Computed values

PBE+U predicts that Cd<sub>3</sub>Cr<sub>4</sub>O<sub>6</sub>F<sub>6</sub> (I-43m, No. 217) has an E<sub>f</sub> of -1.94 eV/atom.
PET-MAD-S 1.6 (machine-learned potential) predicts that HfTaMoC<sub>3</sub> (C2/c, No. 15) has an atomic volume of 11.2 Å^3/atom.
SevenNet-l3i5 (machine-learned potential) gives Pb2RuNbO6 (P4/mmm) an E<sub>f</sub> of -1.49 eV/atom.
PET-OMat-S (machine-learned potential) predicts that Hf3ZrCN3 (R3m) (-0.5% uniaxial strain along [0001]) has a strain-induced change in total energy of 0.301 meV atom⁻¹ and a uniaxial stress (tension positive) of -1.594 GPa.
PBE+D3(BJ) predicts that Mg<sub>7</sub>PbSe<sub>6</sub>Te<sub>2</sub> (Amm2, No. 38) (uniaxial strain ∥ [001]: -2.4%) has an atomic volume of 29.6 Å^3/atom.
PBEsol gives MnCoPt3Ni3 (P-4m2) a density of states within about 0.2 eV of the Fermi energy of 1.320 states/eV per atom, a spin polarization near E<sub>F</sub> of -48.40 % and a maximum local spin moment of 3.060 μ_B.
r2SCAN predicts that ZrGa2-type TiAl<sub>2</sub> (-0.75% (001) biaxial strain) has a density of states within about 0.2 eV of the Fermi energy of 0.380 states/eV per atom.
PBEsol gives a 2D sheet of NbWS<sub>2</sub>Se<sub>2</sub> a density of states within about 0.2 eV of the Fermi energy of 0.614 states/eV per atom.
PBEsol predicts that TiSiO<sub>4</sub> (I4<sub>1</sub>md, No. 109) (+1.5% equibiaxial strain in (100), other strain components zero) has a directional harmonic mean hole mass ⟨1/m<sub>h</sub>*⟩⁻¹ of 1.631 m0.
SevenNet-l3i5 (machine-learned potential) predicts that Ba2TiSnO6 (Pmm2) has an atomic volume of 14.0 Å^3/atom.
GFN1-xTB (tight binding) gives B3 BeSe (uniaxial strain ∥ [110]: +2%) a strain-induced change in total energy of 3.516 meV atom⁻¹ and a uniaxial stress (tension positive) of 3.260 GPa.
TPSS gives Bi<sub>2</sub>RuFeO<sub>6</sub> (R3, No. 146) (+3% (0001) biaxial strain) (remark: doubtful: it includes the strain energy of another functional's geometry) a strain-induced change in total energy of 7.231 meV atom⁻¹.